DFT results

Q: What does r2SCAN+rVV10 give for a short-circuited capacitor of tetragonal P4mm PbTiO3(001) with Rh-terminated RhAl(001) electrodes (17 cation planes thick, ending in TiO2, CsCl-type RhAl strained to fit the film, abrupt single-domain model, at the interface that the polarization points away from) (remark: not checked against measurements; the electrode is strained by up to 7.8%)?
A: The number of contacts per unit area between film O and electrode Rh atoms is 13.3 per nm², the minimum O(film)–Rh(electrode) interatomic distance d_min is 2.06 Å, the mean contact distance between the film's oxygen and the electrode's rhodium atoms is 2.06 Å, the number of contacts per unit area between film Ti and electrode Rh atoms is 26.6 per nm², the minimum Ti(film)–Rh(electrode) interatomic distance d_min is 3.03 Å and the mean contact distance between the film's titanium and the electrode's rhodium atoms is 3.03 Å.

Task: estimate the r2SCAN+rVV10 result for a T-phase (P4mm) BaTiO3 (001) layer between two grounded Rh (001) contacts (17 cation planes thick, ending in TiO2, fcc Rh strained to fit the film, abrupt single-domain model, at the interface that the polarization points toward) (remark: not checked against measurements).
Answer: number of contacts per unit area between film O and electrode Rh atoms 12.7 per nm², minimum O(film)–Rh(electrode) interatomic distance d_min 2.04 Å, mean contact distance between the film's oxygen and the electrode's rhodium atoms 2.04 Å, number of contacts per unit area between film Ti and electrode Rh atoms 25.4 per nm², minimum Ti(film)–Rh(electrode) interatomic distance d_min 2.77 Å and mean contact distance between the film's titanium and the electrode's rhodium atoms 2.77 Å

Task: estimate the r2SCAN+rVV10 result for a shorted capacitor of polar (Pca21) Hf0.5Zr0.5O2 (111) between Rh(111) electrodes (4 cation planes thick, ordered alloy, fcc Rh strained to fit the film, abrupt single-domain model, polarization counted from cubic fluorite, at the interface that the polarization points toward) (remark: not checked against measurements).
Answer: number of contacts per unit area between film O and electrode Rh atoms 6.6 per nm², minimum O(film)–Rh(electrode) interatomic distance d_min 2.02 Å, mean contact distance between the film's oxygen and the electrode's rhodium atoms 2.06 Å, number of contacts per unit area between film Zr and electrode Rh atoms 17.7 per nm², minimum Zr(film)–Rh(electrode) interatomic distance d_min 2.86 Å and mean contact distance between the film's zirconium and the electrode's rhodium atoms 3.35 Å

Q: What does r2SCAN+rVV10 give for a T-phase (P4mm) PbTiO3 (001) layer between two grounded Rh (001) contacts (17 cation planes thick, ending in PbO, fcc Rh strained to fit the film, abrupt single-domain model, at the interface that the polarization points away from) (remark: not checked against measurements)?
A: The number of contacts per unit area between film O and electrode Rh atoms is 6.6 per nm², the minimum O(film)–Rh(electrode) interatomic distance d_min is 1.95 Å, the mean contact distance between the film's oxygen and the electrode's rhodium atoms is 1.95 Å, the number of contacts per unit area between film Pb and electrode Rh atoms is 6.6 per nm², the minimum Pb(film)–Rh(electrode) interatomic distance d_min is 2.69 Å and the mean contact distance between the film's lead and the electrode's rhodium atoms is 2.69 Å.

Task: estimate the r2SCAN+rVV10 result for a shorted metal-ferroelectric-metal structure of Pca2_1 ZrO2(001) with Rh(111) as top and bottom electrodes (8 cation planes thick, fcc Rh strained to fit the film, abrupt single-domain model, polarization counted from cubic fluorite, at the interface that the polarization points toward) (remark: not checked against measurements).
Answer: number of contacts per unit area between film O and electrode Rh atoms 7.5 per nm², minimum O(film)–Rh(electrode) interatomic distance d_min 2.13 Å, mean contact distance between the film's oxygen and the electrode's rhodium atoms 2.18 Å, number of contacts per unit area between film Zr and electrode Rh atoms 32.5 per nm², minimum Zr(film)–Rh(electrode) interatomic distance d_min 2.63 Å and mean contact distance between the film's zirconium and the electrode's rhodium atoms 3.16 Å